{"formula": "Ca3HfTiO7", "sg": "I4mm", "case": "at 16 GPa", "xc": "DFT (r2SCAN)", "relative volume change [%]": -8.190}
{"formula": "HfRu2Cu", "sg": "P4/mmm, #123", "case": "P = 12 GPa", "xc": "DFT (r2SCAN)", "relative volume change [%]": -4.773}
{"formula": "Sc5P4S", "sg": "I4/mmm, #139", "case": "P = 6 GPa", "xc": "DFT (r2SCAN)", "relative volume change [%]": -5.121}
{"formula": "TiC", "sg": "P63/mmc, #194", "case": "P = 6 GPa", "xc": "DFT (r2SCAN)", "relative volume change [%]": -2.377}
{"formula": "Ge2Si3C7", "sg": "Amm2, #38", "case": "P = 1 GPa", "xc": "r2SCAN+rVV10", "relative volume change [%]": -2.502}
{"formula": "Hf3ZrSe3Te5", "sg": "P3m1, #156", "case": "P = 2 GPa", "xc": "r2SCAN+D3(BJ)", "relative volume change [%]": -5.778}
{"formula": "SnGe5", "sg": "Cm, #8", "case": "P = 2 GPa", "xc": "DFT (r2SCAN)", "remark": "doubtful: the cell may not be fully relaxed", "relative volume change [%]": -3.080}
{"formula": "Ge5Si2", "sg": "R3m, #160", "case": "P = 4.5 GPa", "xc": "DFT (r2SCAN)", "relative volume change [%]": -4.920}
{"formula": "hematophanite (Pb4Fe3O8Cl)", "case": "P = 6 GPa", "xc": "DFT (r2SCAN)", "relative volume change [%]": -5.471}
{"formula": "NiGaSe2", "sg": "P-4m2, #115", "case": "P = 3 GPa", "xc": "DFT (r2SCAN)", "relative volume change [%]": -3.607}
{"formula": "TaNb6WC4", "sg": "P3m1", "case": "at 8 GPa", "xc": "DFT (r2SCAN)", "relative volume change [%]": -2.994}
{"formula": "LaFeCN", "sg": "P4/nmm, #129", "case": "P = 15 GPa", "xc": "DFT (r2SCAN)", "relative volume change [%]": -6.454}
{"formula": "Sn13C", "sg": "I-4m2", "case": "at 2 GPa", "xc": "DFT (r2SCAN)", "relative volume change [%]": -3.801}
{"formula": "Ta2Sn3S6Se4", "sg": "P3m1", "case": "at 1.5 GPa", "xc": "r2SCAN+rVV10", "relative volume change [%]": -3.973}
{"formula": "ordered Hf0.75Ti0.25O2", "sg": "R-3m, #166", "case": "P = 8 GPa", "xc": "hybrid DFT (HSE06)", "relative volume change [%]": -2.674}
{"formula": "Al2GeS", "sg": "I-42d, #122", "case": "P = 6 GPa", "xc": "hybrid DFT (HSE06)", "relative volume change [%]": -7.195}